{"compound": "SrGeO3(10-1) with an YSb(100) overlayer", "method": "r2SCAN+rVV10 with HSE06 band edges", "remark": "this method failed a lab check: a barrier's change between two metals on one substrate", "E_c − E_F at the interface [eV]": 0.80, "E_F − E_v at the interface [eV]": 4.47}
{"compound": "BaCu2Se2(100) with a Ti2AlC(0001) overlayer", "method": "r2SCAN+rVV10 with HSE06 band edges", "remark": "this method failed a lab check: a barrier's change between two metals on one substrate", "E_c − E_F at the interface [eV]": 0.62, "E_F − E_v at the interface [eV]": 1.07}
{"compound": "Co2Si(001) on a MgPdF6(01-12) substrate", "method": "r2SCAN+rVV10", "remark": "this method failed a lab check: work of separation", "interfacial work of separation [J m-2]": 2.88}
{"compound": "NbS/AlN(000-1) interface", "method": "DFT-r2SCAN", "interfacial energy [J m-2]": 1.24}
{"compound": "ZrSi(001) on a rhombohedral GeTe(11-20) substrate", "method": "r2SCAN+rVV10", "d_min (film–substrate) [Å]": 2.37, "interface dipole [eV]": -1.04}
{"compound": "interface of GaAs with AlAsSb (12.5% Sb) (substrate: GaAs(110))", "method": "HSE06+SOC", "conduction band offset of AlAs0.875Sb0.125 with respect to GaAs [eV]": 0.028, "valence band offset of GaAs with respect to AlAs0.875Sb0.125 [eV]": 0.267, "calculated band gap E_g of GaAs [eV]": 1.304, "calculated band gap E_g of AlAs0.875Sb0.125 [eV]": 1.599}
{"compound": "Zn(10-10) on a ZnPdF6(01-12) substrate", "method": "r2SCAN+rVV10", "remark": "this method failed a lab check: work of separation", "interfacial work of separation [J m-2]": 2.84}
{"compound": "Cr3C2(001) on a SrIn2P2(0001) substrate", "method": "r2SCAN+rVV10", "d_min (film–substrate) [Å]": 2.61, "interface dipole [eV]": 0.25}
{"compound": "Ta3Cu on amorphous HfSiO4", "method": "DFT-r2SCAN", "remark": "a learned potential made the glass", "electrode work function (WF) after interface cleavage [eV]": 3.947, "rigid work of separation [J m-2]": 1.800}
{"compound": "LaInO3(001) with a Ni3Si(110) overlayer", "method": "r2SCAN+rVV10 with HSE06 band edges", "remark": "this method failed a lab check: a barrier's change between two metals on one substrate", "E_c − E_F at the interface [eV]": 1.66, "E_F − E_v at the interface [eV]": 2.69}
{"compound": "P-3m1 Ge2Sb2Te5(0001) on I4/mmm Bi2O2Se(103)", "method": "r2SCAN+rVV10", "interfacial work of separation [J m-2]": 0.39, "d_min (film–substrate) [Å]": 3.17, "interface dipole [eV]": -0.02}
{"compound": "Nb3In on amorphous ZrO2", "method": "r2SCAN with HSE06 band edges", "remark": "a learned potential made the glass; doubtful", "E_F − E_v at the interface [eV]": 3.918}
{"compound": "amorphous Ge0.9Al0.1O1.95 on top of 4H-SiC", "method": "dielectric-dependent PBE0", "remark": "a learned potential made the glass", "calculated E_g (insulator) [eV]": 6.755}
{"compound": "Ca4Bi2O(001) on a Rb2ZnCl4(001) substrate", "method": "r2SCAN+rVV10", "interfacial work of separation [J m-2]": 0.34, "d_min (film–substrate) [Å]": 2.83, "interface dipole [eV]": 1.40}
{"compound": "P63/mmc Hf2S(10-12) on P2/c MgWO4(11-1)", "method": "r2SCAN+rVV10", "d_min (film–substrate) [Å]": 1.99, "interface dipole [eV]": -0.38}
{"compound": "interface of InAlP (81.25% In) with InAsP (93.75% P) (substrate: InP(110))", "method": "HSE06+SOC", "conduction band offset of InAs0.0625P0.9375 with respect to In0.8125Al0.1875P [eV]": -0.201, "valence band offset of In0.8125Al0.1875P with respect to InAs0.0625P0.9375 [eV]": -0.099, "calculated band gap E_g of In0.8125Al0.1875P [eV]": 1.614, "calculated band gap E_g of InAs0.0625P0.9375 [eV]": 1.313}
{"compound": "Sn_Ge or Sn_Si at the Si0.75Ge0.25/Si(110) interface", "system": "0.6×10¹⁴ cm⁻²", "method": "DFT-r2SCAN", "remark": "the alloy is an ordered stand-in", "E_seg (from bulk Si) [eV]": -0.02, "dopant energy at the interface relative to that in bulk Si0.75Ge0.25 [eV]": -0.02, "band line-up shift (Si0.75Ge0.25 minus Si) [eV]": 0.00}
{"compound": "Tb/AlGaAs2(110) interface", "method": "r2SCAN with HSE06 band edges", "remark": "this method failed a lab check: a barrier's change between two contacts on one III–V crystal; this method failed a lab check: a barrier's change between two nitrides or other such compounds on Si or Ge; 4f levels left out", "E_c − E_F at the interface [eV]": 0.66, "E_F − E_v at the interface [eV]": 1.08}
{"compound": "trigonal Si3N4(10-10)/AgBr(110) junction", "method": "r2SCAN+rVV10 with HSE06 band edges", "valence band offset of Si3N4 with respect to AgBr [eV]": -0.99, "conduction band offset of Si3N4 with respect to AgBr [eV]": 3.21}
{"compound": "Hf2Pd on AlGaN2(10-10)", "method": "DFT-r2SCAN", "interfacial energy [J m-2]": -0.31}
{"compound": "PbS(110)/cubic LaAlO3(110) junction", "method": "r2SCAN+rVV10 with HSE06 band edges", "valence band offset of PbS with respect to LaAlO3 [eV]": 2.19}
{"compound": "V2AlC/GaP(001) interface", "method": "r2SCAN with HSE06 band edges", "remark": "this method failed its lab check", "E_c − E_F at the interface [eV]": 1.11, "E_F − E_v at the interface [eV]": 1.12}
{"compound": "PdTe(10-10) on a Ba2MgWO6(110) substrate", "method": "r2SCAN+rVV10", "remark": "this method failed a lab check: work of separation", "interfacial work of separation [J m-2]": 0.55}
{"compound": "CoSi2/ZnSe(001) interface", "method": "r2SCAN with HSE06 band edges", "remark": "this method failed a lab check: a barrier's change between two contacts on one III–V crystal; this method failed a lab check: a barrier's change between two nitrides or other such compounds on Si or Ge", "E_c − E_F at the interface [eV]": 1.09, "E_F − E_v at the interface [eV]": 1.20}